* ordered HfS₀.₅SeTe₀.₅ (space group No. 156): PBE+D3(BJ) (remark: doubtful) density of states within about 0.2 eV of the Fermi level 0.197 states/eV per atom
* WRuN (space group No. 129), uniaxially strained by +1.2% along [100]: vdW-DF-cx density of states within about 0.2 eV of the Fermi level 0.706 states/eV per atom
* TiMo (space group No. 221): optB88-vdW density of states within about 0.2 eV of the Fermi level 1.753 states/eV per atom, mean Fermi velocity 4.067 10⁵ m/s, energy relative to the Cmmm structure 43.48 meV/atom
* NbMo₂ (space group No. 69): DFT (PBE) density of states within about 0.2 eV of the Fermi level 0.538 states/eV per atom, mean Fermi velocity 7.769 10⁵ m/s
* rocksalt titanium mononitride: DFT (PBE) density of states within about 0.2 eV of the Fermi level 0.409 states/eV per atom, mean Fermi velocity 7.215 10⁵ m/s
* TiNbAlC (space group No. 164), uniaxially strained by +3.6% along [0001]: SCAN density of states within about 0.2 eV of the Fermi level 0.284 states/eV per atom
* Fe3Co2 (space group I4/mmm): DFT (PBE) density of states within about 0.2 eV of the Fermi level 0.635 states/eV per atom, spin polarisation near the Fermi level -54.67 %, largest spin moment on one atom 2.756 μB
* SnZrS₂Te₂ (space group No. 187): LDA (VWN) density of states within about 0.2 eV of the Fermi level 0.380 states/eV per atom
* ordered Pd₂Ge₀.₅Sn₀.₅ (space group No. 187), at 7.5 GPa: DFT-LDA density of states within about 0.2 eV of the Fermi level 0.461 states/eV per atom
* BaPd₂PAs (space group No. 99): revPBE density of states within about 0.2 eV of the Fermi level 0.367 states/eV per atom
* ZrSi2 (space group I4/mmm): r2SCAN meta-GGA density of states within about 0.2 eV of the Fermi level 0.710 states/eV per atom, mean Fermi velocity 5.146 10⁵ m/s, energy relative to the Cmcm structure 316.9 meV/atom
* rocksalt aluminum arsenide (space group No. 225): r2SCAN meta-GGA density of states within about 0.2 eV of the Fermi level 0.353 states/eV per atom, mean Fermi velocity 7.338 10⁵ m/s, shear modulus (Hill average) 40.90 GPa, Young's modulus (Hill average) 106.7 GPa, energy relative to the zinc blende structure 368.8 meV/atom; vs expt.: AlAs (F-43m): shear modulus 44 GPa, Young's modulus 116 GPa